Crystal & Symmetry & Functional & Result \\
\hline
Hf$_2$TiSnS$_8$ & #10 & r²SCAN+D3(BJ) & mean bond length at the S site for 3-fold coordination 2.518 Å \\
Sn$_2$PtSe$_2$S$_4$ & #8 & HSE06+D3 & mean bond length at the S site for 3-fold coordination 2.490 Å; mean bond length at the Se site for 3-fold coordination 2.635 Å \\